First-principles data

We ran LDA on a 2D slab of InTe [P6₃/mmc] (1L nanosheet) and found that its E_vac − E_CBM is 4.01 eV.